First-principles data

1. cubic TaN, dilute C impurity: r2SCAN misfit volume of substitutional carbon on the nitrogen sublattice 0.6 Å³